## Ta2WTiO8 [Pm]
PBE results
formation energy: -2.5 eV per atom

## Co2InSb [P2_1]
r2SCAN results
remark: doubtful: it includes the strain energy of another functional's geometry
formation energy: 0.3 eV per atom